Computed values

[r2SCAN meta-GGA] CaAg2WS4 in Imm2: density = 5.36 g/cm³, energy above competing phases = 233 meV/atom, cohesive energy = 4.22 eV/atom, states at Fermi level = 0.16 per eV per atom
[r2SCAN+rVV10] GeSbBr8 in P-1, No. 2: volume = 34.1 Å³/atom
[HSE06 hybrid DFT] MoSi2O7 in C2, No. 5: calculated least direct gap = 5.44 eV
[r2SCAN+rVV10] Mn9Te2Cl16 in Pnnm: net magnetic moment = 0.00 μB/atom
[r2SCAN+U] VGaFe2O6 in R3, No. 146: bulk modulus = 221 GPa
[r2SCAN meta-GGA] VTiLaO6 in P-1, No. 2, without spin polarization: formation energy = -3.20 eV/atom
[diffusion Monte Carlo on cohesion (with LDA's fixed nodes, against r2SCAN)] berlinite (AlPO4) in P3121: correction by diffusion Monte Carlo to the cohesive energy = -0.01 eV per atom
[r2SCAN+rVV10] In3AlBi4 in P-43m: net magnetic moment = 0.00 μB/atom